sillenite-type Bi₁₂GaO₂₀(110) surface | r2SCAN+rVV10 | surface energy: 0.71 J/m²
strontium hafnium tin oxide (Sr₂₄Hf₅SnO₃₆) (P3̄), (101̄0)-oriented surface | r²SCAN | surface energy: 1.05 J/m²